When a two-dimensional crystal of tetragonal SnF4 (tin tetrafluoride) (I4/mmm) (3 layers) is calculated with PET-MAD-S 1.6+D3(BJ) (machine-learned potential), the cleaving energy is 0.51 J/m².
When zinc-blende GaSb (F-43m) is calculated with DFT-PBE (remark: doubtful), the C11 is 68.17 GPa and the C12 is 34.22 GPa. Experimentally, it has a C11 of 88.5 GPa (cubic, 298 K) and a C12 of 40.33 GPa (single crystal, 293 K, ultrasonic).
We ran r2SCAN+rVV10 on Ni substituting for Al in ThAl2 (Fd-3m) (1 in 16) and found that its average DOS within approximately ±0.4 eV of the Fermi level is 0.767 states/eV per atom.
We ran optB88-vdW on the (11-20) surface of Ir2GaPb (P-6m2) (3.9 Å film) and found that its calculated energy band gap is 0.00 eV.
We ran DFT-PBE on CsRb5O2Br2 (I4/mmm) (remark: doubtful: the cell and its end members may not have kept one structure) and found that its energy relative to the composition-weighted average of Rb3OBr and Cs3OBr in their Pm-3m forms is 1.464 meV/atom.
When the point defect Sb_Pb (site 2 of 2) in trigonal SnCdPb4Te6 (P-3m1) (1 in 12) is calculated with DFT-PBE (remark: doubtful), the energy of substitution is 1.12 eV.
We ran DFT (r2SCAN) on the (0 1 0) facet of orthorhombic MgGeP2 (magnesium germanium phosphide) (Pna21) (16.3 Å film) and found that its E_vac − E_CBM is 4.02 eV.
When monoclinic LuNbO4 (lutetium niobate) (P21) is calculated with DFT-PBE, the mass per unit volume is 7.791 g cm⁻³, the avg. NN distance rNN is 2.018 Å, the cell length a is 5.173 Å, the unit-cell edge length b is 5.168 Å, the c-axis length is 5.360 Å and the angle β between the conventional lattice vectors a and c is 99.21 deg.